Simulation summary

According to r2SCAN+rVV10, NbTa$_{2}$C$_{3}$ (P$\bar{6}$2m) (at 10 GPa) has a DOS within ~0.2 eV of E$_{F}$ of 0.761 states/eV per atom.
At the DFT (PBE) level, Ta3CN2 (Amm2) (+1.6% uniaxial strain along [100]) (remark: doubtful: the average over energy may be far from the value at the Fermi level itself, and can even change the other way) shows a DOS within ~0.2 eV of E$_{F}$ of 0.226 states/eV per atom.
According to r2SCAN+rVV10, TiWO$_{4}$ (I$\bar{4}$m2) (-2.25% biaxial strain in the (001) plane) has a DOS within ~0.2 eV of E$_{F}$ of 0.247 states/eV per atom.
At the PBE+D3 level, ordered Sn$_{0.5}$Ge$_{0.5}$OS (Cmmm) (remark: doubtful) shows a DOS within ~0.2 eV of E$_{F}$ of 0.157 states/eV per atom.